Computed values

Formula, System, Method, Remark, Peak energy of the O K-edge absorption (5th of 5 peaks) [eV]
amorphous In-Ga-Zn-O (In:Ga:Zn = 2:2:1), "O atom (neighbours Zn at 1.93 Å (which has 5 O), In at 2.13 Å (5 O), In at 2.23 Å (6 O), In at 2.61 Å (6 O)), sample 8, generated by quenching, no defect introduced, smeared by 1 eV, energy axis anchored to the peak position measured for ZnO", LAK with a full core hole on r²SCAN geometries, such values missed their lab check; a learned potential made the glass, 546.5